Calculated properties

According to r2SCAN, a neutral Sc vacancy in MgScAlO4 (Imma) (28-atom cell, from the pure elements) has an E_form of 13.46 eV.

According to PBEsol, the (11-20) surface of CdGeTeO6 (P312, no. 149) (d_slab = 5.1 Å) has an ionization potential (IP) of 7.59 eV.

At the r2SCAN level, the (001) surface of V11Ir (Immm) (6.2 Å film) shows a vacuum work function of 4.84 eV.

At the r2SCAN level, Nb substituting for Sc (next to 8 Sc and 4 Zr) in MgSc4Zr (P4/mmm) (1 in 16) shows a substitution energy E_sub of 0.27 eV.